hybrid DFT (HSE06) predicts that a (001)-oriented PtPS surface (P213) (11.6 Å film) has a calculated min. direct gap of 0.607 eV.